At the DFT (r2SCAN) level, Bi interstitial in a-SiO2 (total cell charge -1, mean over cells of the lowest-energy site) (remark: a learned potential made the glass) shows a Bader charge of Bi of 0.05 e and a net spin moment of 1 μB.
At the r2SCAN+rVV10 level, isolated Bi atom on free-standing monolayer 1H-MoS2 with one Re-for-Mo substitution (at its adsorption site) shows a Bader charge of Bi of 0.16 e and a shortest Bi-S distance of 3.45 Å.